Simulation summary

ScYO4 [Cm, no. 8] by PET-OMat-S+D3(BJ) (machine-learned potential) → bulk modulus B0 163 GPa
Lu2HfN3 [P-3m1, no. 164] by PET-OMat-S (machine-learned potential) → bulk modulus B0 210 GPa
RuPdGa2 [P4/mmm, no. 123] by DFT (PBEsol) → bulk modulus B0 198 GPa
ThOHCl [R-3m, no. 166] by rVV10 → bulk modulus B0 51 GPa
Ba2CuAgC [P4/mmm, no. 123] by DFT (PBEsol) → bulk modulus B0 50 GPa
chalcopyrite CdSnAs2 by r2SCAN meta-GGA → bulk modulus B0 55 GPa
ordered AlAs0.4Sb0.6 [Imm2, no. 44] by PET-OMAD-S (machine-learned potential) → bulk modulus B0 57 GPa
TaNiSi4 [R-3m, no. 166] by PET-OMat-S (machine-learned potential) → bulk modulus B0 138 GPa
Cd2Hg3STe4 [R3m, no. 160] by DFT (PBEsol) → bulk modulus B0 44 GPa
VTa4 [R-3m, no. 166] by PET-OMAD-S (machine-learned potential) → bulk modulus B0 174 GPa
Ag2ZnSnS3Te [Cm, no. 8] by DFT (PBEsol) → bulk modulus B0 58 GPa
Cs4Mg2SnSi [Amm2, no. 38] by LC-ωPBE+SOC → bulk modulus B0 14 GPa
Sm2Ag2ZnHgGa4 [C222, no. 21] by PET-OMat-S (machine-learned potential) → bulk modulus B0 73 GPa
Sr4SeTe3 [Cmmm] by DFT (PBEsol) → bulk modulus B0 38 GPa
YAuAgIn [F-43m] by PET-OMat-S (machine-learned potential) → bulk modulus B0 81 GPa
Ta2P3 [P-6m2, no. 187] by optPBE-vdW → bulk modulus B0 141 GPa
Mg2CdHgSe4 [I-42m] by PET-OMat-S (machine-learned potential) → bulk modulus B0 44 GPa
TaNbV4 [F-43m] by MACE-MPA-0 (machine-learned potential) → bulk modulus B0 205 GPa
TaCoAl5 [P4/mmm] by HISS → bulk modulus B0 146 GPa
Ca3Mg2Cu2As4 [P-3m1, no. 164] by DFT (PBEsol) → bulk modulus B0 62 GPa
CdMg3SeTe3 [P3m1] by PET-MAD-S 1.6 (machine-learned potential) → bulk modulus B0 38 GPa
MgAg2SiSe4 [I-4, no. 82] by PET-MAD-S 1.6 (machine-learned potential) → bulk modulus B0 50 GPa
HfFe5 [Cmmm, no. 65] by SevenNet-0 (machine-learned potential) (remark: doubtful: it relaxed to a cell whose proportions differ from the given one's by over 8%) → bulk modulus B0 133 GPa
CsMgAgSe2 [Cmme, no. 67] by DFT (PBEsol) → bulk modulus B0 21 GPa
SrInP [P3m1, no. 156] by DFT (PBEsol) → bulk modulus B0 42 GPa
Mg2PtO4 [Cmmm, no. 65] by DFT (PBEsol) → bulk modulus B0 116 GPa
SrLa2InN [P4/mmm, no. 123] by PET-OMat-S (machine-learned potential) → bulk modulus B0 53 GPa
BaSrCu2Zn2 [P-3m1] by HSE06 hybrid DFT → bulk modulus B0 33 GPa
HfCu4Ga [F-43m, no. 216] by DFT (PBEsol) → bulk modulus B0 152 GPa
wurtzite ZnSe [P63mc], at 3 GPa by DFT (PBEsol) → bulk modulus B0 78 GPa; vs experiment: ZnSe (zincblende, F-43m) at ambient pressure: bulk modulus = 62 GPa (ultrasonic)
CdZn3SeTe3 [R3m, no. 160] by Stillinger-Weber (force field) → bulk modulus B0 53 GPa
La2Cu4ZnHg3 [C222] by r2SCAN meta-GGA → bulk modulus B0 81 GPa